Simulation summary

MoSSe, 2D form, two layers, turned 180°, S over Mo
functional: PBE+D3(BJ)
remark: doubtful
ionization energy: 4.5 eV

ZrS2, 2D form, two layers, turned 180°, S over a deeper S
functional: DFT (LDA)
calculated smallest direct gap: 1.483 eV

TiCrN2 (space group P4/mmm)
functional: PET-OMat-S (machine-learned potential)
shear modulus (Hill average): 132.7 GPa
Young's modulus (Hill average): 329.8 GPa
elastic constant C11: 371.3 GPa
elastic constant C12: 169.0 GPa
elastic constant C13: 90.84 GPa
elastic constant C33: 480.1 GPa

HfTaZr2Nb2N6 (space group P3m1), 1 + 1 superlattice
functional: PET-OMat-S (machine-learned potential)
elastic constant C44: 167.1 GPa
Poisson's ratio (Hill average): 0.325
longitudinal speed of sound in a polycrystal: 6.439 km/s
transverse speed of sound in a polycrystal: 3.276 km/s
elastic Debye temperature: 484.9 K

TiMoN2 (space group P-6m2)
functional: PET-MAD-S 1.6 (machine-learned potential)
formation energy: -1.2 eV per atom

HgPbMg2Se4 (space group P3m1), 2 + 2 superlattice
functional: MS2
hole mass (harmonic mean over directions): 0.309 m_e

ordered Ti2Al0.5Ga0.5C (space group P-6m2), 1 + 1 superlattice
functional: PET-OMAD-S (machine-learned potential)
volume: 13 Å³ per atom

Ru2Co2Zn2SiGe (space group P-4m2), 1 + 1 superlattice
functional: SevenNet-l3i5 (machine-learned potential)
bulk modulus: 194 GPa

Ni2GeSi (space group P21/m)
functional: DFT-PBE
density of states within about 0.4 eV of the Fermi level: 0.315 states/eV per atom

Y3GaC (space group Pm-3m)
functional: optB88-vdW
formation energy: -0.6 eV per atom

PtAu (space group P4/mmm), 1 + 1 superlattice
functional: EAM (force field)
remark: doubtful: it relaxed to a cell whose proportions differ from the given one's by over 8%
volume: 16 Å³ per atom

Rh
functional: DFT-PBEsol
lattice constant a: 3.780 Å
density: 12.66 g/cm³
mean distance to the nearest neighbour: 2.673 Å
mean distance from Rh to its 12 nearest neighbours: 2.673 Å
experiment: a = 3.8 Å (fcc, 298 K), density = 12.4 g/cm³ (fcc, 293 K)